DFT results

| Formula | Symmetry | System | Functional | Remark | Migration barrier for interstitial Cu along the easiest path, by HSE06 [eV] |
|---|---|---|---|---|---|
| wolframite-type InVO4 | P2/c | ion: Cu, by: interstitial, directions: 1 | HSE06 (on a learned potential's structures, which DFT didn't relax again where its forces were small, with any size correction from that potential's own relaxations, and in HSE06's lattice) | here with no correction for the supercell's size | 0.496 |
| SrZr(BO3)2 | R-3 | - | HSE06 (on a learned potential's structures, which DFT didn't relax again where its forces were small, with any size correction from that potential's own relaxations, and in HSE06's lattice) | - | 0.117 |
| MgHgO2 | R-3m | - | a search for hops corrected in HSE06 (with a learned potential, which alone relaxed some or all structures) | - | 0.747 |
| tetragonal SrHfO3 | I4/mcm | - | a search for hops corrected in HSE06 (with a learned potential, which alone relaxed some or all structures) | - | 0.864 |
| trirutile Cr2WO6 | - | - | HSE06 (on a learned potential's structures, which DFT didn't relax again where its forces were small, with any size correction from that potential's own relaxations, and in HSE06's lattice) | - | 0.418 |